Calculated properties

B20 PtAl (space group P213) by r2SCAN (remark: without LO-TO splitting) -> ω$_{max}$(Γ) 341 1/cm
Bi$_2$O$_2$Se (space group I4/mmm), biaxial ε$_∥$ = +3%, (100) plane by PBEsol (remark: without LO-TO splitting) -> ω$_{max}$(Γ) 418 1/cm
Cd$_7$Se$_2$Te$_5$ (space group C2/m) by MACE-MPA-0 (machine-learned potential) (remark: without LO-TO splitting) -> ω$_{max}$(Γ) 117 1/cm
Ti$_2$V$_3$S$_4$Se$_6$ (space group P3m1) by r²SCAN+rVV10 (remark: without LO-TO splitting) -> ω$_{max}$(Γ) 398 1/cm
Nb5Pt (space group Cmmm) by PET-OMat-S (machine-learned potential) (remark: without LO-TO splitting) -> ω$_{max}$(Γ) 232 1/cm
CsScS$_2$ (space group P6$_3$/mmc), uniaxial [1-100] strain of -4.5% by MACE-MPA-0+D3(BJ) (machine-learned potential) (remark: without LO-TO splitting) -> ω$_{max}$(Γ) 390 1/cm
ZrIrAuIn (space group F-43m) by MACE-MPA-0 (machine-learned potential) (remark: without LO-TO splitting) -> ω$_{max}$(Γ) 144 1/cm
Fr$_2$TlInCl$_6$ (space group Fm-3m) by PBEsol+SOC (remark: without LO-TO splitting) -> ω$_{max}$(Γ) 272 1/cm